monoclinic hafnium dioxide, defect pair of Sc on the Hf site and Sc on the Hf site, charge 0, atom: Sc with 6 O at 2.06 to 2.25 Å, part of the defect / PBEsol ΔSCF on r2SCAN geometries (remark: such values missed their lab check, which had only other elements) / ΔE_B(Sc 2p) relative to Sc_Hf (q = -1) 0.28 eV
periclase (magnesia), defect pair of B on the Mg site and Sc on the Mg site, charge +2, atom: Sc with 6 O at 2.05 to 2.17 Å, part of the defect / HSE06 ΔSCF on r2SCAN geometries (remark: such values missed their lab check, which had only other elements) / ΔE_B(Sc 2p) relative to Sc_Mg (q = +1) 0.03 eV
wurtzite AlN [P63mc], Sc on Al's site next to a vacancy of Al, charge -3, atom: Sc with 5 N at 1.94 to 2.65 Å, part of the defect / PBEsol ΔSCF on r2SCAN geometries (remark: such values missed their lab check, which had only other elements) / ΔE_B(Sc 2p) relative to Sc_Al (q = 0) -1.62 eV
4H-carborundum [#186], defect pair of P on the C site and Sc on the Si site, 4H polytype, charge 0, on the C site with 4 Si at 1.89 Å and the Si site with 4 C at 1.88 to 1.89 Å, atom: Sc with 4 C at 2.08 to 2.38 Å, 1 P at 2.43 Å and 3 Si at 2.68 Å, part of the defect / HSE06 ΔSCF on r2SCAN geometries (remark: such values missed their lab check, which had only other elements) / ΔE_B(Sc 2p) relative to Sc_Si (q = -1) 0.00 eV
ordered Hf0.5Zr0.5O2 [#7], defect pair of C on the O site and Sc on the Hf site, polar orthorhombic phase, Hf and Zr in alternate (001) planes, charge +1, on the O site with 2 Hf at 2.04 to 2.13 Å and 1 Zr at 2.17 Å, atom: Sc with 6 O at 2.10 to 2.18 Å and 1 C at 2.24 Å, part of the defect / PBEsol ΔSCF on r2SCAN geometries (remark: such values missed their lab check, which had only other elements; the ground state's spin is unsure) / ΔE_B(Sc 2p) relative to Sc_Hf (q = -1) -0.59 eV